Calculated properties

VASP (HSE06) predicts that ⅓ CH3 + ⅓ H + ⅓ OLi on diamond (111) has a χ of -2.90 eV.
Our DFT code (PBEsol) predicts that GaN: GaN with 1 C and 1 Mg added, and 2 Ga and 1 N removed, in charge state −2, structure 50d1fc has an E − E_start of 0.00 eV.
DFT (r2SCAN) predicts that Sm6Cu16Al7 (Fm-3m) has a calculated density of 7.36 g/cm³, an energy relative to the most stable decomposition products of 22 meV per atom and a D(EF) of 0.54 per eV per atom.
r2SCAN+rVV10 predicts that CrWO6 (P21) has a calculated density of 5.42 g/cm³, an energy relative to the most stable decomposition products of 63 meV per atom and an atomisation energy per atom of 5.61 eV per atom.
DFT (r2SCAN) gives monoclinic Ho2Mo2C3 (#12) a calculated density of 9.05 g/cm³, an energy relative to the most stable decomposition products of -59 meV per atom and a D(EF) of 0.21 per eV per atom.
optB86b-vdW predicts that orthorhombic TlBiO2Cl2 (#51) (no spin) has a calculated density of 8.04 g/cm³.
PBE surface energies in the Wulff construction gives the ZrOs (B2) system at a degree of Os richness of 0.25 a relative surface area of {100} faces of 10.6 %.
HSE (33% exact exchange) defect and phase energies in mass action gives a solid solution of 20 mol% GaP in GaAs, Be-doped at a level of 10^19 cm⁻³, grown under hydrogen (10^−1 bar, 900 °C, anion share 0.57) and thermally annealed at 550 °C a dopant chemical potential relative to saturation of -0.462 eV.